First-principles data

Crystal	Case	Theory	θ_min(C–Co–O) [degrees]	Maximum bond angle θ(C-Co-O) [degrees]	∠N–Co–O [degrees]
gaseous Co(CO)2(NO)(thf)	name: dicarbonyl(nitrosyl)(tetrahydrofuran)cobalt	ωB97X-D3(BJ)	99	101	111